Calculated properties

According to HSE06, Be2H2Se in I-42d (temperature: 300, grain: 20) has a lattice thermal conductivity in its best direction at 300 K by the Boltzmann equation in HSE06 of 30.72 W/(m K), a mean lattice thermal conductivity with one isotope of each element at 300 K by the Boltzmann equation in HSE06 of 34.22 W/(m K), a share of the heat-carrying phonons' scattering that is by four-phonon collisions at 300 K by the Boltzmann equation in HSE06 of 5.5 %, a free path beyond which half of the heat is carried at 300 K by the Boltzmann equation in HSE06 of 203.3 nm, a lattice thermal conductivity along a at 300 K by the Boltzmann equation in HSE06 of 30.72 W/(m K) and a lattice thermal conductivity along b at 300 K by the Boltzmann equation in HSE06 of 30.72 W/(m K).